Calculated properties

At the MACE-MPA-0 (machine-learned potential) level, tetragonal CrNi2Ag (space group P4/mmm) (at 5 GPa) shows a lowest optical phonon frequency at Γ (imaginary shown as negative) of 98.23 cm^-1.